Computed values

1. HfN/2.6 nm HfO2/0.5 nm SiO2 gate stack whose O layer contains 2 C and 1 N and whose second atomic layer contains 2 vacancy site(s): PBEsol rigid separation W_sep 6.18 J m-2
2. β-HfNCl, (0001) facet: rev-vdW-DF2 VBM depth below vacuum 6.79 eV
3. PdPtZn2 in P4/mmm: DFT-PBEsol cell volume per atom 13.8 Å3/atom
4. benitoite-type BaSi4O9: DFT-PBEsol formation energy -2.94 eV per atom
5. Cr2BaTl2O8 in R-3m: DFT-r2SCAN density 6.08 g/cm^3, energy above the lowest-energy combination of other phases -6 meV per atom, cohesion energy 4.79 eV per atom
6. Si: the Si(001) surface with 2 B, 1 P and 2 H added, and 2 Si removed, structure dfd3c9: DFT-r2SCAN energy relative to the starting structure -0.37 eV
7. BiBa2Sb2 in Immm, (110) facet, alternative slab cut: DFT-PBE surface energy γ 0.32 J m-2
8. Ni2SrGe2 in I4/mmm, (101) facet, without spin polarization: DFT-PBE surface energy γ 0.95 J m-2
9. Hf3Te2 in I4/mmm: r2SCAN+rVV10 magnetic moment 0.00 Bohr magnetons per atom
10. CaAuSb in P63mc: r2SCAN+rVV10 formation energy -0.91 eV per atom
11. β-PtO2 in Pnnm, (110) facet: DFT-r2SCAN workfunction 7.03 eV
12. rock-salt HgO in Fm-3m: DFT-PBE density 12.07 g/cm^3, energy above the lowest-energy combination of other phases 192 meV per atom, cohesion energy 1.77 eV per atom, density of states at the Fermi level 0.36 per eV per atom [measured: HgO (montroydite, orthorhombic, Pnma): density 11.1 g/cm³ (277 K); HgO (rhombic, Pnma): cohesive energy 2.0619 eV per atom (0 K)]